When the boron–phosphorus complex (B_Ge–P_Ge) in zincblende Si₀.₅Ge₀.₅ (an ordered alloy, charge 0, atom: P with 4 Si at 2.34 to 2.42 Å, part of the defect) is calculated with HSE06 ΔSCF on r2SCAN geometries (remark: such values missed their lab check, which had only other elements; one k-point can split like atoms by about 0.3 eV), the P 2p core-level shift with respect to P_Ge in the +1 charge state is -0.34 eV.

We ran r2SCAN ΔSCF on the phosphorus–sulfur complex (P_Si–S_O) in low quartz (silica) (charge -1, atom: P with 3 O at 1.65 to 1.68 Å, part of the defect) (remark: such values missed their lab check, which had only other elements) and found that its P 2p core-level shift with respect to P_Si in the +1 charge state is -5.41 eV, its P 2p BE shift due to initial-state effects, relative to the P-on-Si defect at q = +1 is -4.98 eV and its final-state relaxation contribution to the P 2p BE shift (reference: P on the Si sublattice at charge +1) is -0.43 eV.

When the phosphorus–vacancy complex (P_Si–V_Si) in β-silicon nitride (charge -3, atom: P with 4 N at 1.50 to 1.72 Å, part of the defect) is calculated with PBEsol ΔSCF on r2SCAN geometries (remark: such values missed their lab check, which had only other elements), the P 2p core-level shift with respect to P_Si in the +1 charge state is -2.81 eV.

When the phosphorus–carbon complex (P_Si–Cᵢ) in 4H-silicon carbide (4H polytype, charge -1, on the Si site with 4 C at 1.89 to 1.90 Å, atom: P with 4 C at 1.62 to 1.83 Å, part of the defect) is calculated with HSE06 ΔSCF on r2SCAN geometries (remark: such values missed their lab check, which had only other elements), the P 2p core-level shift with respect to P_Si in the +1 charge state is -2.07 eV.

When a phosphorus atom occupying an aluminum lattice site in alpha-alumina (charge 0, atom: P with 3 O at 1.73 Å, part of the defect) is calculated with PBEsol ΔSCF on r2SCAN geometries (remark: such values missed their lab check, which had only other elements), the P 2p core-level shift with respect to P_Al in the +2 charge state is -3.62 eV.

When Zr on In's site in zinc-blende InP (F-43m) (charge +1, atom: P with 1 Zr at 2.53 Å and 3 In at 2.60 Å, 2.5 Å from the defect) is calculated with r2SCAN ΔSCF (remark: such values missed their lab check, which had only other elements; one k-point can split like atoms by about 0.3 eV), the P 2p core-level shift relative to the perfect crystal is 0.20 eV, the initial-state P 2p binding-energy shift with respect to the pristine crystal is 0.13 eV and the ΔEB(P 2p) due to final-state effects (vs. the pristine host) is 0.07 eV.

When a phosphorus atom occupying an oxygen lattice site in β-gallium oxide (C2/m, no. 12) (charge -1, on the O site with 3 Ga at 1.84 to 1.94 Å, atom: P with 5 Ga at 2.19 to 2.72 Å and 4 O at 2.82 Å, part of the defect) is calculated with PBEsol ΔSCF on r2SCAN geometries (remark: such values missed their lab check, which had only other elements), the P 2p core-level shift with respect to P_Ga in the +2 charge state is -7.25 eV.

We ran PBEsol ΔSCF on r2SCAN geometries on the phosphorus–gallium complex (P_N–Gaᵢ) in wurtzite gallium nitride (P6₃mc, no. 186) (charge +3, atom: P with 5 Ga at 2.24 to 2.42 Å, part of the defect) (remark: such values missed their lab check, which had only other elements) and found that its P 2p core-level shift with respect to P_Ga in the +2 charge state is -3.98 eV.

When P on Ge's site next to a vacancy of Ge in diamond-cubic Ge (Fd-3m) (at the measured lattice, charge -3, atom: P with 3 Ge at 2.38 to 2.39 Å, part of the defect) is calculated with PBEsol ΔSCF on r2SCAN geometries (remark: such values missed their lab check, which had only other elements; one k-point can split like atoms by about 0.3 eV; less sure, as charge may have moved towards the hole), the P 2p core-level shift with respect to P_Ge in the +1 charge state is -1.44 eV.

When the phosphorus–vacancy complex (P_S–V_S) in 2H-molybdenum disulfide (2H polytype, at the measured lattice, charge -1, atom: P with 3 Mo at 2.40 to 2.46 Å and 2 S at 3.07 to 3.09 Å, part of the defect) is calculated with r2SCAN ΔSCF (remark: such values missed their lab check, which had only other elements), the P 2p core-level shift with respect to P_S in the -1 charge state is 0.04 eV, the P 2p BE shift due to initial-state effects, relative to the P-on-S defect at q = -1 is 0.09 eV and the final-state relaxation contribution to the P 2p BE shift (reference: P on the S sublattice at charge -1) is -0.05 eV.